Calculated properties

According to PET-OMat-S (machine-learned potential), neutral interstitial hydrogen in Fe2Lu (P63/mmc) (36-atom simulation cell, Fe-rich chemical potentials) has a formation energy of -0.10 eV.

At the GGA-PBEsol level, AlMn2W (Fm-3m) shows a formation energy of -0.23 eV per atom.

At the MS-B86bl level, the Zn3Zr(0001) surface (P63/mmc) (slab thickness = 6.5 Å) shows a work function of 3.92 eV.

According to N12, MnBaP2O7 (P-1) (remark: doubtful: it includes the strain energy of another functional's geometry) has a formation energy of -2.41 eV per atom.

According to GW (G0W0@r2SCAN), a substitutional sulfur impurity at the arsenic site in Rb2GeAs2 (Ibam) (on 1 of 12 sublattice sites) has a computed widest gap near the Fermi level of 1.126 eV and a computed gap between filled and empty levels of 1.126 eV.

At the PBEsol+D3 level, a neutral gallium vacancy (site 4 of 4) in AlGa4BP6 (P3m1) (48-atom supercell, referenced to the pure elements) (remark: doubtful: it includes the strain energy of another functional's geometry) shows a formation energy of 3.92 eV.

At the r2SCAN+D3(BJ) level, a sheet of TaSe2 (Cmce) (1 layer) shows a computed band gap of 0.00 eV. When bulk TaSe2 (phase not stated) is measured, the band gap is 0 eV (a metal, no gap).

At the HSE06 hybrid DFT level, Ag2CuSbS4 (I-42m) shows a density of states within about 0.4 eV of the Fermi level of 0.007 states/eV per atom.

According to WC, the (10-10) surface of Au5Cu (P-62m) (8.5 Å film) (remark: doubtful) has a density of states within about 0.2 eV of the Fermi level of 0.301 states/eV per atom.

At the r2SCAN meta-GGA level, Co2YP2 (P-3m1) shows a lattice constant a of 3.717 Å and a lattice constant c of 6.350 Å.

At the PET-OMAD-S (machine-learned potential) level, Ir2HfSc2 (P-3m1) shows an elastic constant C44 of 63.94 GPa, a Poisson's ratio (Hill average) of 0.333, a longitudinal speed of sound in a polycrystal of 4.337 km/s, a transverse speed of sound in a polycrystal of 2.169 km/s and an elastic Debye temperature of 270.0 K.

According to G0W0+BSE, a sheet of Ga2SeS (Pmn21) (1L) has a binding energy of the lowest direct exciton of 0.656 eV.

According to r2SCAN meta-GGA, W2Hf2C3Si (P63/mmc) has a formation energy of -0.36 eV per atom.

According to r2SCAN meta-GGA, the Pd4InSb3(010) surface (Imm2) (slab thickness = 11.2 Å) (remark: doubtful: the cells may differ in a second way, such as a distortion that only some of them made, so their differences needn't come from the stated change) has a work function of 4.98 eV.

At the r2SCAN meta-GGA level, a neutral N vacancy (next to 4 Cr and 2 Ti) in CrTi3C2N2 (P4mm) (32-atom cell, from the pure elements) shows a formation energy of 2.00 eV.

According to HSE06 hybrid DFT, the SnPtRuSc(100) surface (I-4m2) (slab thickness = 6.4 Å) has a work function of 4.04 eV.

At the r2SCAN+rVV10 level, neutral interstitial fluorine in La2H2Cl3I (P3m1) (32-atom supercell, referenced to the pure elements) (remark: doubtful: it includes the strain energy of another functional's geometry) shows a formation energy of -1.45 eV.

At the DFT-LDA level, the Zr3GeO(100) surface (Cmcm) (slab thickness = 3.5 Å) (remark: doubtful: it includes the strain energy of another functional's geometry) shows a surface energy of 1.98 J/m².

According to r2SCAN meta-GGA, the PtTe5(100) surface (P2/m) (slab thickness = 15.3 Å) has a surface energy of 0.25 J/m².

According to r2SCAN+SOC, the CuNb2(101) surface (I4/mcm) (slab thickness = 7.6 Å) (remark: doubtful: it includes the strain energy of another functional's geometry) has a surface energy of 2.43 J/m².

At the MS-B86bl level, the Ga2Zn2Cu7(010) surface (Imm2) (slab thickness = 16.2 Å) shows a work function of 4.24 eV.

At the optPBE-vdW level, the CuPtZr4(100) surface (I422) (slab thickness = 13.3 Å) shows a density of states within about 0.2 eV of the Fermi level of 1.149 states/eV per atom.

At the GGA-PBEsol level, the Sn4PbSe5(100) surface (C2/m) (slab thickness = 12.2 Å) (remark: doubtful: the cells may differ in a second way, such as a distortion that only some of them made, so their differences needn't come from the stated change) shows an ionization potential of 4.96 eV.

At the r2SCAN meta-GGA level, the YMg5(101) surface (P4/mmm) (slab thickness = 6.7 Å) shows a work function of 3.60 eV.

At the HSE12s level, the CoZr4(110) surface (Ibam) (slab thickness = 10.9 Å) shows a computed band gap of 0.00 eV.

At the BEEF-vdW level, the GaNiPtSc(11-20) surface (P-6m2) (slab thickness = 4.1 Å) shows a computed band gap of 0.00 eV.

According to HSE06 hybrid DFT, IrY4Si7 (Cmcm) (dopants far apart) (remark: doubtful: it includes the strain energy of another functional's geometry) has an interaction energy of the pair (negative for attraction) of 0.877 eV.

At the GGA-PBEsol level, RbSbTe2 (R3m) shows a lattice constant a of 4.442 Å and a lattice constant c of 25.55 Å.

At the optB88-vdW level, PbSnGe4Si10 (Amm2) shows an onset of strong absorption (10 per μm) of 1.547 eV, a reflectance at 589 nm of 48.15 %, a refractive index at 589 nm of 4.938, an extinction coefficient at 589 nm of 1.683, a refractive index at 193 nm of 0.778 and an extinction coefficient at 193 nm of 2.390.

According to HSE06 hybrid DFT, the CuY3Mg3Si2(10-10) surface (P-62m) (slab thickness = 6.2 Å) has a density of states within about 0.2 eV of the Fermi level of 0.456 states/eV per atom.

According to r2SCAN meta-GGA, a neutral gold vacancy in Au4Pt (I4/m) (30-atom simulation cell, Pt-rich chemical potentials) has a formation energy of 0.73 eV.

According to GGA-PBEsol, a substitutional platinum impurity at the aluminum site (6-fold site) in sillimanite (Al2SiO5) (Pnma) (on 1 of 8 sublattice sites) has a net spin moment of the cell of 1 μB and a largest spin moment on one atom of 0.560 μB.